According to r2SCAN meta-GGA, the tetragonal Ta2Ru3 (110) surface (space group #139) (4.5-Å-thick slab) (remark: doubtful) has a density of states within about 0.2 eV of the Fermi level of 0.794 states/eV per atom.
According to vdW-DF2, Zn substituting for Au (site 4 of 5) in MgAu14Cu (space group P4/mmm) (1 in 28) has a density of states within about 0.4 eV of the Fermi level of 0.297 states/eV per atom.
At the r²SCAN+SOC level, the tetragonal MgAgCu2 (100) surface (space group #139) (3.8-Å-thick slab) shows a work function of 3.95 eV.
According to r2SCAN meta-GGA, Re substituting for Mn in MnNi5Sb (space group P4/mmm) (1 in 4) has a density of states within about 0.4 eV of the Fermi level of 0.661 states/eV per atom, a spin polarisation near the Fermi level of -1.83 %, a net spin moment of the cell of 16.89 μB and a largest spin moment on one atom of 3.796 μB.
At the vdW-DF3-opt2 level, Y2RhSi3 (space group P63/mmc) (remark: doubtful: it includes the strain energy of another functional's geometry) shows a formation energy of -0.95 eV per atom.
At the HSE06 hybrid DFT level, the hexagonal ZrTa2NbN4 (11-20) surface (space group #187) (7.5-Å-thick slab) shows a calculated band gap of 0.00 eV.
According to vdW-DF2, monoclinic HgPtCl6 (space group #12) has a hole mass (harmonic mean over directions) of 1.847 m_e.
At the r2SCAN meta-GGA level, trigonal TaNb2CN2 (space group #156) shows a density of states within about 0.4 eV of the Fermi level of 0.301 states/eV per atom.
According to r²SCAN+rVV10, trigonal NaLiReI6 (space group #149) (remark: not the ground state) has a density of 5.151 g/cm³, a mean distance to the nearest neighbour of 2.808 Å, a lattice constant a of 7.291 Å, a lattice constant c of 6.845 Å, a mean distance from Li to its 6 nearest neighbours of 2.957 Å and a mean distance from Na to its 6 nearest neighbours of 3.086 Å.
According to optB88-vdW, a slab model of the (101) surface of ZrTiAg (about 10 Å thick, with gold in place of the outermost silver) has a work function of 3.70 eV.
According to r2SCAN meta-GGA, monoclinic Ta3NbCr4B8 (space group #8) has a density of states within about 0.4 eV of the Fermi level of 0.476 states/eV per atom and an energy of mixing from NbCrB2 and TaCrB2 in the Amm2 structure of -0.359 meV/atom.
At the HSE06 hybrid DFT level, a Ge atom occupying an O lattice site (site 3 of 3) in thortveitite-type YDS (dopant: Ge, 14.3%) shows a lattice constant a of 7.193 Å, a lattice constant b of 9.833 Å, a lattice constant c of 4.850 Å, a mean distance from the doped site to its nearest neighbour of 2.158 Å and a change in volume per atom of 15.23 %.